Computed values

crystal & symmetry & functional & result \\
\hline
SrNi4Al8 & I4/mmm & r2SCAN meta-GGA & real part of the relative permittivity at 633 nm 2.9; dielectric loss factor ε″ at 633 nm wavelength 14 \\
CuSb$_{2}$F$_{12}$ & P$\bar{1}$ & r2SCAN+rVV10 & C$_{24}$ 0.8 GPa; C$_{25}$ 2.3 GPa; C$_{26}$ 8.5 GPa; C$_{34}$ 1.0 GPa; C$_{35}$ 0.4 GPa; C$_{36}$ -1.2 GPa \\
intermetallic NbPd$_{9}$Bi$_{2}$ & P4/mmm & r2SCAN meta-GGA & ε$_{2}$^inter(3 eV) 17; ε$_{2}$^inter(5 eV) 7.9 \\
intermetallic FeCo$_{2}$Ir & Fm$\bar{3}$m & r2SCAN meta-GGA & density of electronic states at ε$_{F}$ 0.82 per eV per atom \\